[rev-vdW-DF2 on r²SCAN+rVV10 geometries] Si27C18O45H54 model of porous organosilicate glass (SiCOH) with two methyls for every three silicon atoms, one NO molecule, single-cell bottleneck, center-to-nearest-atom distance 2.99 Å in the pristine glass, closest approach 2.86 Å between N and H (remark: not checked against measurements; the glass is a bond-switching model; the search can miss sites where the gas takes an electron or reacts; a lower path may be missing; the top is approximate, as no saddle converged): barrier to permeation (highest point of the easiest path through the glass, relative to the free gas) = -0.13 eV, barrier to diffusion (highest point of the easiest path through the glass, relative to the lowest site) = 0.11 eV
[r²SCAN+rVV10] amorphous MgSiO3, one triplet O2 molecule, at one cell's bottleneck, in a ring of 2 Mg, 4 Si and 6 O atoms, centred 1.97 Å from the nearest atom of the undisturbed glass, closest contact O to O 2.25 Å (remark: not checked against measurements; a learned potential made the glass; bonds of the glass change; the search can miss sites where the gas takes an electron or reacts; a lower path may be missing): barrier to permeation (highest point of the easiest path through the glass, relative to the free gas) = 2.62 eV, barrier to diffusion (highest point of the easiest path through the glass, relative to the lowest site) = 2.33 eV, zero-point correction to the barrier to permeation = 0.06 eV
[rev-vdW-DF2 on r²SCAN+rVV10 geometries] amorphous As2Se3, one NH3 molecule, at one cell's bottleneck, centred 2.27 Å from the nearest atom of the undisturbed glass, closest contact H to Se 2.64 Å (remark: not checked against measurements; a learned potential made the glass; a lower path may be missing): barrier to permeation (highest point of the easiest path through the glass, relative to the free gas) = 0.21 eV, barrier to diffusion (highest point of the easiest path through the glass, relative to the lowest site) = 0.97 eV
[r²SCAN+rVV10] amorphous phase of La2Si2O7, one N2 molecule (remark: not checked against measurements; a learned potential made the glass; in some cells a lower path may be missing, or what the saddle joins is unconfirmed, or the top is approximate, as no saddle converged, or the barrier is only a lower bound for its path, or one of the path's saddles is unconfirmed, so the barrier may be too low): barrier to permeation (highest point of the easiest path through the glass, relative to the free gas, median over 5 cells) = 2.34 eV, barrier to permeation with zero-point energy (highest point of the easiest path through the glass, relative to the free gas, median over 5 cells) = 2.40 eV
[PBE0-D3(BJ) on r²SCAN+rVV10 geometries] amorphous silicon nitride with excess silicon and 13 at.% incorporated H (SiN:H, simulated as Si52N56H16), one He atom (remark: not checked against measurements; the glass is a bond-switching model): barrier to permeation (highest point of the easiest path through the glass, relative to the free gas, median over 5 cells) = 1.20 eV, barrier to diffusion (highest point of the easiest path through the glass, relative to the lowest site, median over 5 cells) = 1.17 eV
[PBE0-D3(BJ) on r²SCAN+rVV10 geometries] reduced-density amorphous SiO2, one CO2 molecule, diffusion bottleneck in a single cell, its center 2.91 Å from the closest atom of the guest-free glass, closest contact d(O···O) = 2.93 Å (remark: not checked against measurements; the glass is a bond-switching model; one of the path's saddles is unconfirmed, so the barrier may be too low; the top is approximate, as no saddle converged): barrier to permeation (highest point of the easiest path through the glass, relative to the free gas) = -0.29 eV, barrier to diffusion (highest point of the easiest path through the glass, relative to the lowest site) = 0.10 eV
[r²SCAN on r²SCAN+rVV10 geometries] amorphous phase of Sc2O3, one Ar atom, at one cell's bottleneck, in a ring of 4 Sc and 4 O atoms, centred 1.71 Å from the nearest atom of the undisturbed glass, closest contact Ar to O 2.35 Å (remark: not checked against measurements; a learned potential made the glass; bonds of the glass change; a lower path may be missing): barrier to permeation (highest point of the easiest path through the glass, relative to the free gas) = 5.15 eV, barrier to diffusion (highest point of the easiest path through the glass, relative to the lowest site) = 2.52 eV
[PBE0-D3(BJ) on r²SCAN+rVV10 geometries] amorphous GeS2, one HF molecule, at one cell's bottleneck, centred 2.37 Å from the nearest atom of the undisturbed glass, closest contact H to S 2.02 Å (remark: not checked against measurements; a learned potential made the glass): barrier to permeation (highest point of the easiest path through the glass, relative to the free gas) = -0.12 eV, barrier to diffusion (highest point of the easiest path through the glass, relative to the lowest site) = 0.30 eV
[PBE0-D3(BJ) on r²SCAN+rVV10 geometries] amorphous phase of Ta3N5, one Ar atom, at one cell's bottleneck, in a ring of 5 Ta and 5 N atoms, centred 1.58 Å from the nearest atom of the undisturbed glass, closest contact Ar to N 2.49 Å (remark: not checked against measurements; a learned potential made the glass; bonds of the glass change; a lower path may be missing): barrier to permeation (highest point of the easiest path through the glass, relative to the free gas) = 6.17 eV, barrier to diffusion (highest point of the easiest path through the glass, relative to the lowest site) = 5.03 eV
[PBE0-D3(BJ) on r²SCAN+rVV10 geometries] amorphous Na2Si2O5, one H2 molecule, at one cell's bottleneck, in a ring of 2 Na, 4 Si and 6 O atoms, centred 2.25 Å from the nearest atom of the undisturbed glass, closest contact H to O 2.10 Å (remark: not checked against measurements; a learned potential made the glass; one of the path's saddles is unconfirmed, so the barrier may be too low): barrier to permeation (highest point of the easiest path through the glass, relative to the free gas) = 0.36 eV, barrier to diffusion (highest point of the easiest path through the glass, relative to the lowest site) = 0.58 eV
[PBE0-D3(BJ) on r²SCAN+rVV10 geometries] Si44O66 model of amorphous SiOₓ with x = 1.5, one Ar atom, at one cell's bottleneck, in a ring of 8 Si and 7 O atoms, centred 2.11 Å from the nearest atom of the undisturbed glass, closest contact Ar to O 2.58 Å (remark: not checked against measurements; the glass is a bond-switching model): barrier to permeation (highest point of the easiest path through the glass, relative to the free gas) = 1.24 eV, barrier to diffusion (highest point of the easiest path through the glass, relative to the lowest site) = 1.45 eV
[rev-vdW-DF2 on r²SCAN+rVV10 geometries] amorphous phase of SnO2, one He atom, at one cell's bottleneck, in a ring of 4 Sn and 4 O atoms, centred 1.56 Å from the nearest atom of the undisturbed glass, closest contacts He to O 1.96 Å and He to O 2.04 Å (remark: not checked against measurements; a learned potential made the glass): barrier to permeation (highest point of the easiest path through the glass, relative to the free gas) = 1.84 eV, barrier to diffusion (highest point of the easiest path through the glass, relative to the lowest site) = 1.51 eV
[r²SCAN+rVV10] Si40O70 model of amorphous SiOₓ with x = 1.75, one He atom, at one cell's bottleneck, in a ring of 8 Si and 7 O atoms, centred 2.25 Å from the nearest atom of the undisturbed glass, closest contact He to O 2.35 Å (remark: not checked against measurements; the glass is a bond-switching model): barrier to permeation (highest point of the easiest path through the glass, relative to the free gas) = 0.22 eV, barrier to diffusion (highest point of the easiest path through the glass, relative to the lowest site) = 0.26 eV, zero-point correction to the barrier to permeation = 0.05 eV
[r²SCAN on r²SCAN+rVV10 geometries] amorphous phase of CaMgSi2O6, one Ar atom (remark: not checked against measurements; a learned potential made the glass; in some cells a lower path may be missing, or the top is approximate, as no saddle converged): barrier to permeation (highest point of the easiest path through the glass, relative to the free gas, median over 5 cells) = 2.66 eV, barrier to diffusion (highest point of the easiest path through the glass, relative to the lowest site, median over 5 cells) = 2.61 eV
[r²SCAN on r²SCAN+rVV10 geometries] amorphous phase of Ta2O5, one triplet O2 molecule, at one cell's bottleneck, in a ring of 6 Ta and 6 O atoms, centred 1.22 Å from the nearest atom of the undisturbed glass, closest contact O to O 2.34 Å (remark: not checked against measurements; a learned potential made the glass; bonds of the glass change; the search can miss sites where the gas takes an electron or reacts): barrier to permeation (highest point of the easiest path through the glass, relative to the free gas) = 2.80 eV, barrier to diffusion (highest point of the easiest path through the glass, relative to the lowest site) = 2.88 eV
[PBE0-D3(BJ) on r²SCAN+rVV10 geometries] amorphous phase of Y2Si2O7, one He atom (remark: not checked against measurements; a learned potential made the glass): barrier to permeation (highest point of the easiest path through the glass, relative to the free gas, median over 5 cells) = 1.11 eV, barrier to diffusion (highest point of the easiest path through the glass, relative to the lowest site, median over 5 cells) = 1.07 eV
[rev-vdW-DF2 on r²SCAN+rVV10 geometries] amorphous phase of TiSi2O6, one NH3 molecule, at one cell's bottleneck, in a ring of 3 Ti, 6 Si and 9 O atoms, centred 2.25 Å from the nearest atom of the undisturbed glass, closest contact H to O 1.79 Å (remark: not checked against measurements; a learned potential made the glass; bonds of the glass change; counted from a lower form of the glass; a lower path may be missing): barrier to permeation (highest point of the easiest path through the glass, relative to the free gas) = 0.48 eV, barrier to diffusion (highest point of the easiest path through the glass, relative to the lowest site) = 1.70 eV
[r²SCAN on r²SCAN+rVV10 geometries] amorphous phase of HfAl2O5, one N2 molecule, at one cell's bottleneck, in a ring of 4 Al, 2 Hf and 6 O atoms, centred 1.58 Å from the nearest atom of the undisturbed glass, closest contact N to O 2.06 Å (remark: not checked against measurements; a learned potential made the glass; bonds of the glass change; for the intact gas, which may also react with the glass; the gas is partly an ion, which semilocal DFT favours; one of the path's saddles is unconfirmed, so the barrier may be too low; a lower path may be missing): barrier to permeation (highest point of the easiest path through the glass, relative to the free gas) = 5.87 eV, barrier to diffusion (highest point of the easiest path through the glass, relative to the lowest site) = 3.72 eV
[r²SCAN on r²SCAN+rVV10 geometries] amorphous Hf2Si2O5N2, one H2 molecule, at one cell's bottleneck, in a ring of 3 Hf, 4 Si, 3 N and 4 O atoms, centred 1.86 Å from the nearest atom of the undisturbed glass, closest contact H to O 2.13 Å (remark: not checked against measurements; a learned potential made the glass): barrier to permeation (highest point of the easiest path through the glass, relative to the free gas) = 0.88 eV, barrier to diffusion (highest point of the easiest path through the glass, relative to the lowest site) = 0.88 eV
[PBE0-D3(BJ) on r²SCAN+rVV10 geometries] a-Si:H supercell of composition H12Si108 (hydrogen atomic fraction 10%), one Xe atom (remark: not checked against measurements; a learned potential made the glass; in some cells what the saddle joins is unconfirmed, or the barrier is only a lower bound for its path, or another electronic state may be lower, or a lower path may be missing, or one of the path's saddles is unconfirmed, so the barrier may be too low): barrier to permeation (highest point of the easiest path through the glass, relative to the free gas, median over 5 cells) = 5.73 eV, barrier to diffusion (highest point of the easiest path through the glass, relative to the lowest site, median over 5 cells) = 5.73 eV
[rev-vdW-DF2 on r²SCAN+rVV10 geometries] amorphous TiO2, one triplet O2 molecule, at one cell's bottleneck, in a ring of 6 Ti and 6 O atoms, centred 1.53 Å from the nearest atom of the undisturbed glass, closest contact O to O 2.27 Å (remark: not checked against measurements; a learned potential made the glass; bonds of the glass change; the search can miss sites where the gas takes an electron or reacts; a lower path may be missing): barrier to permeation (highest point of the easiest path through the glass, relative to the free gas) = 3.15 eV, barrier to diffusion (highest point of the easiest path through the glass, relative to the lowest site) = 2.21 eV
[r²SCAN on r²SCAN+rVV10 geometries] boron-doped amorphous silica (4 B per 15 Si, Si30B8O72 supercell), one HF molecule, at one cell's bottleneck, in a ring of 6 Si, 1 B and 7 O atoms, centred 2.13 Å from the nearest atom of the undisturbed glass, closest contact H to O 1.59 Å (remark: not checked against measurements; the glass is a bond-switching model; one of the path's saddles is unconfirmed, so the barrier may be too low): barrier to permeation (highest point of the easiest path through the glass, relative to the free gas) = 0.12 eV, barrier to diffusion (highest point of the easiest path through the glass, relative to the lowest site) = 0.57 eV
[PBE0-D3(BJ) on r²SCAN+rVV10 geometries] amorphous phase of GeSe2, one CH4 molecule (remark: not checked against measurements; a learned potential made the glass; in some cells the gas only turns or shifts at the saddle, or the barrier is only a lower bound for its path, or a lower path may be missing): barrier to permeation (highest point of the easiest path through the glass, relative to the free gas, median over 5 cells) = 0.71 eV
[PBE0-D3(BJ) on r²SCAN+rVV10 geometries] amorphous phase of Y2O3, one He atom, at one cell's bottleneck, in a ring of 3 Y and 3 O atoms, centred 1.92 Å from the nearest atom of the undisturbed glass, closest contact He to O 2.08 Å (remark: not checked against measurements; a learned potential made the glass; bonds of the glass change): barrier to permeation (highest point of the easiest path through the glass, relative to the free gas) = 1.30 eV, barrier to diffusion (highest point of the easiest path through the glass, relative to the lowest site) = 0.89 eV